DFT results

According to r2SCAN, a (112̄0)-oriented surface of ordered ScP₀.₅As₀.₅ in No. 166 (9.4 Å film) has a work function of 4.32 eV. At the PBEsol+D3 level, a (110)-oriented film of CaHg (about 10 Å thick) shows a work function of 3.28 eV. At the rMS-RPBEl level, a (101)-oriented film of Au₂Ca₂La (about 8 Å thick (on the ordered crystal's own axes), with Sr for the outermost Ca) shows a work function of 2.53 eV. At the r2SCAN level, a (110)-oriented surface of AgAl₃Ni₂ in No. 123 (10.2 Å film) shows a work function of 4.72 eV.